Computed values

According to r2SCAN+rVV10, a top Ti atom (originally bonded to 4 O and 2 F) carrying 1 I (the surface has 1 F fewer) on (101) facet of anatase TiO2, fluorinated with 10.3 F per nm² (1.16 nm² cell) has a Bader charge of the Ti atom of 2.23 e, an outward displacement of the Ti atom of 0.02 Å, a length of the Ti atom's shortest bond to the surface of 1.93 Å and a number of the Ti atom's remaining bonds to the surface of 5.